formula, space group, functional, E_form [eV/atom]
Hf4In5Ga2, P2/m, DFT (r2SCAN), -0.3
Ba3CrTa2O9, No. 12, r2SCAN+U, -3.2
RbSrPuBr6, P-31c, r2SCAN+rVV10, -2.1
Ni14IrZn, No. 38, DFT (r2SCAN), 0.0